First-principles data

crystal & space group & case & functional & remark & electron effective mass [m_e] & measured \\
\hline
ordered Sn$_{0.25}$Si$_{0.75}$O$_2$ & No. 5 & (001) in-plane biaxial strain of -2% & PBE & - & 0.78 & - \\
AlGaInN$_3$ & No. 156 & +3.6% uniaxial deformation along [11$\bar{2}$0], cell otherwise fixed & PBEsol & - & 0.13 & - \\
SnBr4 & P21/c & +2.25% shear strain between [010] and [001] & r2SCAN+D3(BJ) & - & 0.73 & - \\
ordered In$_{0.4}$Ga$_{0.6}$N & No. 5 & -3% uniaxial deformation along [010], cell otherwise fixed & PBEsol & - & 0.09 & - \\
GeRb$_2$Se$_3$ & No. 12 & - & PBE & - & 0.96 & - \\
As$_2$K$_2$Sn & No. 72 & - & PBEsol & - & 0.16 & - \\
MoS2 & R3m & on the lattice of MoSe2 & rev-vdW-DF2 & - & 0.60 & MoS2 (P63/mmc): electron mass = 0.85 m_e (approximate, electron-doped surface layer, density of order 1e13 cm-2, ARPES) \\
ordered Cd$_{0.25}$Zn$_{0.75}$O & No. 215 & - & PBEsol & doubtful: the gap is so narrow that the bands may be inverted & 0.05 & - \\
W3MoSe8 & Imm2 & +1% biaxial strain in the (001) plane & PBE+D3(BJ) & doubtful & 0.50 & - \\
Al$_2$LaO$_6$Y & No. 121 & ε_[100] = +1.6%, uniaxial & PBE & - & 0.66 & - \\
Cu$_2$O$_2$Pb & No. 15 & - & vdW-DF2 & - & 0.51 & - \\
Ge3Si3N8 & P-6 & +2% uniaxial strain along [0001] & PBEsol & - & 0.36 & - \\